First-principles data

Crystal	Space group	Method	Remark	B0 [GPa]
VCu2Zn	P4/mmm	DFT (PBEsol)	-	160
LiIn2AsS2	I-4m2	PET-OMat-S (machine-learned potential)	-	39
tetragonal Zn2Rh2CaB	P4/mmm, tetragonal	DFT (PBEsol)	-	127
orthorhombic SnAg2S2Te	Imm2, orthorhombic	PET-OMat-S (machine-learned potential)	-	42
Sn3S5Se	R3	rVV10	-	36
Y4N2Br5Cl	Cm	PET-OMAD-S (machine-learned potential)	-	18
Ta2NiPdAl2	C2/m	EAM (force field)	doubtful: it relaxed to a cell whose proportions differ from the given one's by over 8%	141
monoclinic Hg3CdSe2STe	Cm, monoclinic	DFT (PBEsol)	-	50
YScZnIn	F-43m	SevenNet-l3i5 (machine-learned potential)	-	63
tetragonal Pd7Ti	I4/mmm, tetragonal	EAM (force field)	-	164
triclinic Rh2TaHf	P-1, triclinic	r2SCAN meta-GGA	-	211
half-Heusler FeVSb	-	DFT (PBEsol)	-	179
orthorhombic GeSi7	Amm2, orthorhombic	DFT (PBEsol)	-	91
trigonal Rb2CsCl3	P-3m1, trigonal	DFT-LDA	-	21
monoclinic PtSrP2	P2/m, monoclinic	r2SCAN meta-GGA	-	79
TiTa2SiC4	P3m1	SevenNet-0 (machine-learned potential)	-	206
tetragonal AlGa2ScN4	I-4, tetragonal	DFT (PBEsol)	-	178
NaLiRaSnSe4	I-4	DFT (PBEsol)	-	31
ZrVW4	F-43m	PET-OMAD-S (machine-learned potential)	-	224
tetragonal VZrHf2N4	P4mm, tetragonal	DFT (PBEsol)	not the ground state	261
NiRhSi4	P4/mmm	r2SCAN meta-GGA	-	172
YNiLiSi2	I-4m2	MACE-MPA-0 (machine-learned potential)	-	99
orthorhombic Nb2BaO6	Pbam, orthorhombic	HISS	-	138
rhombohedral CuMgBa2	R3m, rhombohedral	DFT (PBEsol)	-	13